DFT results

ordered Ba0.5Sr0.5TiO3 in No. 38
functional: SevenNet-l3i5+D3(BJ) (machine-learned potential)
E_f: -3.21 eV per atom

GaB3N2P2 in No. 160
functional: rev-vdW-DF2
E_f: -0.43 eV per atom

Mn3Ag2Ge3 in No. 224
functional: PBE
E_f: 0.28 eV per atom

Li4SrTe2Br2 in No. 123
functional: PBE
E_f: -1.31 eV per atom

BaPbTi2O6 in P4mm
functional: revTPSS
remark: doubtful: it includes the strain energy of another functional's geometry
E_f: -2.72 eV per atom

ordered ScIn0.5Ga0.5O3 in No. 164
functional: PBE
E_f: -2.46 eV per atom

MgMn6Ga6 in No. 191
functional: PBE
remark: doubtful: it includes the strain energy of another functional's geometry
E_f: -0.04 eV per atom

Hf2Ti2VN5 in No. 166
functional: PET-OMAD-S (machine-learned potential)
E_f: -1.76 eV per atom

TaVRe in No. 74
functional: r²SCAN
remark: doubtful: it includes the strain energy of another functional's geometry
E_f: -0.33 eV per atom

Al4NP2As in No. 160
functional: PET-OMat-S (machine-learned potential)
E_f: -0.53 eV per atom

YIn3Al2N6 in Cm
functional: rev-vdW-DF2
E_f: -0.76 eV per atom

Y5Pt2Bi in No. 140
functional: PET-OMat-S (machine-learned potential)
E_f: -0.94 eV per atom

CdSnSe2 in No. 99
functional: r²SCAN
remark: doubtful: it includes the strain energy of another functional's geometry
E_f: -0.29 eV per atom

TlGaSeTe in No. 160
functional: PBE+D4
E_f: -0.21 eV per atom

γ-P3N5
functional: PBE
E_f: -0.19 eV per atom
measured: P3N5 (phase not stated): formation enthalpy -71.4 kcal/mol (relative to white phosphorus)

VTaCSi in No. 160
functional: PBE
E_f: -0.40 eV per atom